Q: What does r2SCAN+rVV10 give for tetragonal CuNaCs4O2Se [P4/mmm, No. 123]?
A: The n-type DOS effective mass is 0.46 mₑ, the effective density of states in the conduction band at 300 K is 7.9e+18 per cm³, the ΔE to next CB is 0.89 eV, the hole effective mass is 3.3 mₑ, the density-of-states mass m_d* for holes is 12 mₑ and the effective density of states at the valence band edge at 300 K is 1.1e+21 per cm³.

Q: What does r2SCAN+rVV10 give for tetragonal Pb2TlBr5 [I4/mcm, No. 140]?
A: The n-type DOS effective mass is 1.7 mₑ, the effective density of states in the conduction band at 300 K is 5.4e+19 per cm³, the ΔE to next CB is 0.03 eV, the hole effective mass is 1.2 mₑ, the density-of-states mass m_d* for holes is 3.6 mₑ and the effective density of states at the valence band edge at 300 K is 1.7e+20 per cm³.

Q: What does r2SCAN+rVV10 give for C2H6Br2S [P21/c]?
A: The n-type DOS effective mass is 10 mₑ, the effective density of states in the conduction band at 300 K is 8.3e+20 per cm³, the ΔE to next CB is 0.00 eV, the hole effective mass is 4.7 mₑ, the density-of-states mass m_d* for holes is 8.0 mₑ and the effective density of states at the valence band edge at 300 K is 5.7e+20 per cm³.

Task: estimate the r2SCAN+rVV10 result for rhombohedral ReLi2Cl6 [R-3, No. 148].
Answer: n-type DOS effective mass 7.7 mₑ, effective density of states in the conduction band at 300 K 5.4e+20 per cm³, energy difference from the first conduction band to the next with the same spin 0.02 eV, hole effective mass 4.2 mₑ, density-of-states mass m_d* for holes 4.6 mₑ and effective density of states at the valence band edge at 300 K 2.5e+20 per cm³

Q: What does r2SCAN meta-GGA give for orthorhombic HfBaS3 [Pnma, No. 62]?
A: The n-type DOS effective mass is 0.70 mₑ, the effective density of states in the conduction band at 300 K is 1.5e+19 per cm³, the ΔE to next CB is 0.08 eV, the hole effective mass is 0.75 mₑ, the density-of-states mass m_d* for holes is 0.84 mₑ and the effective density of states at the valence band edge at 300 K is 1.9e+19 per cm³.

Task: estimate the r2SCAN meta-GGA result for monoclinic Pb2GeF8 [C2/m, No. 12].
Answer: n-type DOS effective mass 1.8 mₑ, effective density of states in the conduction band at 300 K 5.8e+19 per cm³, ΔE to next CB 1.17 eV, hole effective mass 2.6 mₑ, density-of-states mass m_d* for holes 6.1 mₑ and effective density of states at the valence band edge at 300 K 3.8e+20 per cm³

Task: estimate the r2SCAN+rVV10 result for YScH2Cl4 [P-6m2].
Answer: n-type DOS effective mass 6.7 mₑ, effective density of states in the conduction band at 300 K 4.4e+20 per cm³, ΔE to next CB 0.00 eV, hole effective mass 3.3 mₑ, density-of-states mass m_d* for holes 3.9 mₑ and effective density of states at the valence band edge at 300 K 1.9e+20 per cm³

Task: estimate the r2SCAN+rVV10 result for tetragonal Cs2TeCl4F2 [I4/mmm, No. 139].
Answer: n-type DOS effective mass 3.5 mₑ, effective density of states in the conduction band at 300 K 1.7e+20 per cm³, ΔE to next CB 0.65 eV, hole effective mass 1.6 mₑ, density-of-states mass m_d* for holes 4.1 mₑ and effective density of states at the valence band edge at 300 K 2.1e+20 per cm³